Simulation summary

Crystal & System & Method & Remark & Result \\
\hline
gaseous ReO3Cl⁺ & doublet, cation of: chlorotrioxorhenium & ωB97X-D3(BJ) & - & maximum Hirshfeld spin population on a single O atom 0.89; net Hirshfeld spin population at the Cl site -0.02 \\
gaseous ReO3Cl⁻ & doublet, anion of: chlorotrioxorhenium & ωB97X-D3(BJ) & - & maximum Hirshfeld spin population on a single O atom 0.33; net Hirshfeld spin population at the Cl site 0.07 \\
gaseous SO2H2⁺ & doublet, cation of: dihydridodioxosulfur & ωB97X-D3(BJ) & the ion is at best metastable & maximum Hirshfeld spin population on a single O atom 0.83; Hirshfeld spin population on each H atom 0.05 \\